First-principles data

ZrTa3C4 [Pmmm], Hf substituting for Zr, 1 in 4 | r2SCAN | mean density of states in a window of roughly ±0.4 eV centred on EF 0.305 states/eV per atom
MnCo₄Te₆ [R3̄] | r2SCAN (remark: not the ground state; doubtful) | heat of formation -0.14 eV atom⁻¹
Ba₇Al₁₃ [P3̄m1], Ga atom occupying an Al lattice site (GaAl) (6-fold site), 1/26 substitution | r2SCAN | ΔE_sub -0.29 eV
In₂Po₅, Zn atom occupying an In lattice site (ZnIn) in a sheet, 1/10 substitution | r2SCAN | WF 4.98 eV
LiBa2Sr2B3N6 [Fmmm] | HSE06 | hole conductivity effective mass (directional harmonic mean) 0.744 m0
Sc2AsTe [C2/m] | r2SCAN | mean density of states in a window of roughly ±0.4 eV centred on EF 0.464 states/eV per atom
Mg₄LaY [F4̄3m], In atom occupying a Mg lattice site (InMg), 1/32 substitution | PET-MAD-S 1.6 (machine-learned potential) | ΔE_sub -1.09 eV
Zr3TiS8, neutral Zr vacancy in a sheet, 36-atom cell | MS0 | theoretical largest eigenvalue gap in the neighborhood of the Fermi level 1.452 eV | theoretical energy gap between occupied and unoccupied states 1.452 eV
Ag₃Cu (112̄0) [R3̄m], 4.2 Å thick layer | vdW-DF-cx | mean density of states in a window of roughly ±0.2 eV centred on EF 0.277 states/eV per atom
LaPdZn₂Si (100) [Imm2], 8.5 Å thick layer | rev-vdW-DF2 | theoretical band gap 0.00 eV
La3Bi7, (010) film, about 13 Å thick, with As for the outermost Bi | PBEsol | WF 3.26 eV
NaSr₄B₃N₆ [Im3̄m] | r2SCAN | polycrystalline longitudinal sound velocity 6.018 km s⁻¹ | S-wave velocity of the polycrystalline material 3.402 km s⁻¹ | θD from the mean sound velocity 453.9 K
Pt₅Al [C2/m] | PBEsol | lowest Γ-point phonon frequency excluding acoustic modes (imaginary reported as negative) 54.92 cm⁻¹
Ga₂In₈AsP₃Sb₆ [Pm] | r2SCAN | As–neighbour distance averaged over the 4 closest atoms 2.680 angstrom | P–neighbour distance averaged over the 4 closest atoms 2.622 angstrom
Ta4NbVN6 [P-6] | r2SCAN | lattice constant a 5.165 angstrom | cell length c 5.737 angstrom
potassium tetrafluoroargentate(III) [I4/mcm], Hg atom occupying an Ag lattice site (HgAg), 1/4 substitution | LDA | theoretical largest eigenvalue gap in the neighborhood of the Fermi level 2.545 eV | theoretical energy gap between occupied and unoccupied states 0.332 eV